Simulation summary

- Fe5Mn5Si6 [Amm2, no. 38]: r2SCAN meta-GGA V/N 12.0 Å³/atom